When HfZrGe2Sb2 (space group P4mm, no. 99) is calculated with DFT-r2SCAN, the field gradient Vzz (Hf) is -5.62 ×10²¹ V/m², the field gradient's asymmetry (Hf) is 0.00, the quadrupole coupling size (Hf) is 458 MHz, the highest NQR line (Hf) is 98.1 MHz, the field gradient Vzz (Zr) is -1.31 ×10²¹ V/m² and the field gradient's asymmetry (Zr) is 0.00.

When Tl3In3GeBr8 (space group R-3m, no. 166) is calculated with r2SCAN+rVV10, the field gradient Vzz (Ge) is 0.036 ×10²¹ V/m², the field gradient's asymmetry (Ge) is 0.00, the quadrupole coupling size (Ge) is 0.171 MHz and the highest NQR line (Ge) is 0.028 MHz.

When Pr3Ni6Si2 (space group Im-3m) is calculated with DFT-r2SCAN, the field gradient Vzz (Ni) is 1.25 ×10²¹ V/m², the field gradient's asymmetry (Ni) is 0.47, the quadrupole coupling size (Ni) is 4.89 MHz, the highest NQR line (Ni) is 2.53 MHz, the field gradient Vzz (Si) is -1.88 ×10²¹ V/m² and the field gradient's asymmetry (Si) is 0.00.

We ran r2SCAN+U on Na2CrNpO6 (space group P2_1/c, no. 14) and found that its field gradient Vzz (Na) is -0.62 ×10²¹ V/m², its field gradient's asymmetry (Na) is 0.56, its quadrupole coupling size (Na) is 1.57 MHz, its highest NQR line (Na) is 0.824 MHz, its field gradient Vzz (Cr) is -0.21 ×10²¹ V/m² and its field gradient's asymmetry (Cr) is 0.80.

We ran DFT-r2SCAN on Ca6Pt3Ag (space group P2_1/m, no. 11) and found that its field gradient Vzz (Ag) is -7.96 ×10²¹ V/m² and its field gradient's asymmetry (Ag) is 0.52.

When BaSbAs (space group Amm2, no. 38) is calculated with r2SCAN+rVV10, the field gradient Vzz (Ba) is -2.63 ×10²¹ V/m², the field gradient's asymmetry (Ba) is 0.53, the quadrupole coupling size (Ba) is 15.0 MHz, the highest NQR line (Ba) is 7.84 MHz, the field gradient Vzz (As) is 26.4 ×10²¹ V/m² and the field gradient's asymmetry (As) is 0.46.

We ran r2SCAN+rVV10 on LiBaP (space group P-6m2, no. 187) and found that its field gradient Vzz (Li) is 0.42 ×10²¹ V/m², its field gradient's asymmetry (Li) is 0.00, its quadrupole coupling size (Li) is 0.407 MHz, its highest NQR line (Li) is 0.204 MHz, its field gradient Vzz (Ba) is -11.7 ×10²¹ V/m² and its field gradient's asymmetry (Ba) is 0.00.

We ran r2SCAN+U on Ra2MgPuO6 (space group Fm-3m, no. 225) and found that its field gradient Vzz (O) is 3.96 ×10²¹ V/m², its field gradient's asymmetry (O) is 0.47, its quadrupole coupling size (O) is 2.45 MHz and its highest NQR line (O) is 0.708 MHz.

When Rb2PdRh2S4 (space group Fmmm, no. 69) is calculated with DFT-r2SCAN, the field gradient Vzz (Rb) is -2.71 ×10²¹ V/m², the field gradient's asymmetry (Rb) is 0.01, the quadrupole coupling size (Rb) is 8.76 MHz, the highest NQR line (Rb) is 4.38 MHz, the field gradient Vzz (Rh) is -6.60 ×10²¹ V/m² and the field gradient's asymmetry (Rh) is 0.18.

When SnS2O6F2 (space group P2_1/c, no. 14) is calculated with r2SCAN+rVV10, the field gradient Vzz (Sn) is -10.7 ×10²¹ V/m² and the field gradient's asymmetry (Sn) is 0.34.

We ran DFT-r2SCAN on BaIrCu2 (space group R-3m, no. 166) and found that its field gradient Vzz (Ba) is -17.6 ×10²¹ V/m², its field gradient's asymmetry (Ba) is 0.00, its quadrupole coupling size (Ba) is 100 MHz, its highest NQR line (Ba) is 50.1 MHz, its field gradient Vzz (Cu) is 4.87 ×10²¹ V/m² and its field gradient's asymmetry (Cu) is 0.00.

We ran DFT-r2SCAN on La2Co5B4 (space group C2/m) and found that its field gradient Vzz (La) is -6.87 ×10²¹ V/m², its field gradient's asymmetry (La) is 0.26, its quadrupole coupling size (La) is 34.2 MHz and its highest NQR line (La) is 7.28 MHz.